We ran r²SCAN on tetragonal Mn₄FeAl₅ in P4/mmm and found that its formation energy is -0.30 eV/atom.

We ran HSE06 on Cs3Pb2Br7 in I4/mmm and found that its theoretical least direct gap is 2.59 eV.

When zincblende ZnS in F4̄3m is calculated with r²SCAN, the electrons' distance to the next band at their edge is 4.16 eV, the holes' least distance to the next band, among the states near their edge is 0.00 eV, the hole mass in the lightest direction is 0.76 mₑ, the hole mass in the heaviest direction is 0.76 mₑ, the distance from the holes' edge to the other spin's is 0.00 eV and the holes' distance to the next band at their edge is 0.00 eV. When it is measured, the hole mass is 0.59 m_e (zincblende, 300 K).

When a (100) slab of orthorhombic Ca₄Mn₂O₇ in Cmce is calculated with r²SCAN, the surface energy is 0.90 J/m2.